Simulation summary

When the neutral Sn_{i} defect in ordered Sn0.375Ge0.5625Si0.0625 (space group No. 8) (supercell size: 32 atoms) is calculated with LDA, the density of states within about 0.4 eV of the Fermi level is 0.161 states/eV per atom.
When ordered Sn0.5Ge0.5 (space group No. 2) is calculated with rev-vdW-DF2, the density of states within about 0.4 eV of the Fermi level is 0.078 states/eV per atom.
We ran B1WC on the Sn_{As} defect in strontium arsenide (Sr3As2) (space group No. 12) (1 in every 14 substituted) and found that its theoretical widest gap near the Fermi level is 0.501 eV, its theoretical gap between filled and empty levels is 0.501 eV, its net spin moment of the cell is 1 μB and its largest spin moment on one atom is 0.464 μB.
We ran HSE06 on the N_{C} defect (site 3 of 3) in Ti5RuAlC3 (space group No. 160) (1 in every 12 substituted) and found that its substitution energy is -1.93 eV.
When Ge7Si6C3 (space group No. 160) is calculated with PET-OMAD-S (machine-learned potential), the shear modulus (Hill average) is 50.99 GPa, the Young's modulus (Hill average) is 130.2 GPa, the elastic constant C11 is 157.4 GPa, the elastic constant C12 is 54.59 GPa, the elastic constant C13 is 60.02 GPa and the elastic constant C33 is 221.4 GPa.
We ran SevenNet-0 (machine-learned potential) on VCr2Rh5 (space group No. 139) and found that its elastic constant C44 is 96.94 GPa, its Poisson's ratio (Hill average) is 0.391, its longitudinal speed of sound in a polycrystal is 5.545 km/s, its transverse speed of sound in a polycrystal is 2.347 km/s and its elastic Debye temperature is 330.4 K.
When the Co_{Ni} defect (site 4 of 6) in Mn4FeNi15 (space group No. 123) (x_Co = 6.67%) is calculated with HISS (remark: doubtful: the cell isn't fully relaxed), the density of states within about 0.4 eV of the Fermi level is 0.230 states/eV per atom, the spin polarisation near the Fermi level is -5.10 %, the net spin moment of the cell is 31.41 μB and the largest spin moment on one atom is 4.083 μB.
We ran PET-OMAD-S (machine-learned potential) on Sr4AsPClBr (space group No. 10) and found that its shear modulus (Hill average) is 18.97 GPa, its Young's modulus (Hill average) is 47.00 GPa, its highest zone-centre vibration of the computed cell is 237.5 cm⁻¹, its energy of mixing from Sr4P2ClBr and Sr4As2ClBr in the P2/m structure is -0.609 meV/atom, its Poisson's ratio (Hill average) is 0.239 and its longitudinal speed of sound in a polycrystal is 3.766 km/s.
When H2Al2TeSeO10 (space group No. 5) is calculated with HSE06 (remark: doubtful), the hole mass (harmonic mean over directions) is 3.250 m_e.
When the La3RhNi2Sn3 (10-10) surface (space group No. 189) (t_film = 12.8 Å) is calculated with PBEsol, the work function is 2.79 eV.
When a neutral Re antisite on the S site (site 2 of 4) in ReNb$_2$TaS$_8$ (space group Imm2) (24-atom simulation cell) is calculated with rev-vdW-DF2, the density of states within about 0.4 eV of the Fermi level is 0.350 states/eV per atom.
We ran PBEsol on the Ca2ZrO4 (100) surface (space group No. 55) (t_film = 14.2 Å) and found that its ionization energy is 5.76 eV.
When SrAg2Te2 (space group No. 139) is calculated with r2SCAN, the lattice constant a is 4.278 Å and the lattice constant c is 15.23 Å.
We ran r2SCAN on the MgTi5N6 (010) surface (space group No. 12) (t_film = 4.5 Å) (remark: doubtful) and found that its density of states within about 0.2 eV of the Fermi level is 0.293 states/eV per atom.
When the Cd2ZnSeTe2 (100) surface (space group No. 119) (t_film = 11.0 Å) is calculated with PBEsol, the ionization energy is 5.23 eV.
When a neutral N vacancy in Nb3SiN (space group Cmcm) (30-atom cell) is calculated with HSE06, the density of states within about 0.4 eV of the Fermi level is 0.351 states/eV per atom.
We ran HSE06 on Y3AuAl3Si2 (space group P-62m) and found that its density of states within about 0.2 eV of the Fermi level is 0.420 states/eV per atom.
We ran HISS on the ordered Sr0.2Ca0.8O (010) surface (space group No. 12) (t_film = 3.4 Å) and found that its theoretical smallest direct gap is 3.940 eV.
We ran HSE06 on the BaThSb2 (11-20) surface (space group No. 166) (t_film = 9.2 Å) and found that its ionization energy is 3.87 eV.
When Pt2Fe3Si2 (space group No. 12) is calculated with AM05 (remark: doubtful: it includes the strain energy of another functional's geometry), the formation energy is -0.40 eV per atom.
When the K_{Na} defect in NaAgF6 (space group No. 148) (1 in every 4 substituted) is calculated with WC (remark: doubtful: it includes the strain energy of another functional's geometry), the substitution energy is -0.40 eV.
We ran r2SCAN+SOC on the neutral Si_{i} defect in Ca5InSi2 (space group No. 69) (supercell size: 32 atoms) and found that its density of states within about 0.4 eV of the Fermi level is 0.505 states/eV per atom.
We ran BLYP on Zr substituting for Ta (site 2 of 2) in BiTaO4 (space group P-1) (1 in 4) and found that its net spin moment of the cell is 0.917 μB and its largest spin moment on one atom is 0.193 μB.
When BaRh4SO7 (space group No. 166) (long dopant–dopant distance) is calculated with PET-OMat-S (machine-learned potential) (remark: doubtful), the interaction energy of the pair (negative for attraction) is -0.045 eV.